First-principles data

When Ruddlesden-Popper Sr5Ti4O13 ((001) film at +0.5% biaxial strain, space group C2/c, the ideal Ruddlesden-Popper cell's axes a ≤ b, single domain at 0 K and fixed strain) is calculated with DFT-LDA (remark: the same calculation in r2SCAN+rVV10 missed its lab check; functionals disagree on whether it's polar), the lowest principal static permittivity is 42.1, the middle principal static permittivity is 520 and the highest principal static permittivity is 670.